Simulation summary

Calculations on the band of the O-H stretch of hydrogen-bonded OH bonded to Si (one mode per cell) at the reacting site before the step Hf-O-H* + SiMe3(NMe2) → Hf-O-SiMe3* + HNMe2 (earlier: HfCl4 binds at O-H and loses Cl as HCl, then H2O replaces the grafted group's Cl with OH, releasing HCl (three times)) on (101)-oriented alpha-cristobalite SiO₂ with 4.9 Q3 Si-OH surface sites per nm² (supercell cross-section 1.6 nm²) with rev-vdW-DF2 yield an average bond length for the stretching mode of 0.997 angstrom.